Calculated properties

crystal  symmetry  case  functional  remark  result
In3ZnAsSe4  P1, no. 1  P1-ordered, unlike-pair fraction 44%  LAK  doubtful: it includes the strain energy of another functional's geometry  energy relative to the P1 ordering with 50% unlike pairs 4.952 meV atom⁻¹
MnNi2P  P4/mmm  -  DFT (PBEsol)  doubtful: it relaxed to a cell whose proportions differ from the given one's by over 8%  calculated bandgap 0.00 eV
Y5N  R-3m, no. 166  uniaxial strain ε = -1.5% along [1-100]  r2SCAN meta-GGA  -  cell volume per atom 26.7 Å³/atom
LiBaSi  P63/mmc, no. 194  -  rMS-RPBEl  -  cell volume per atom 29.4 Å³/atom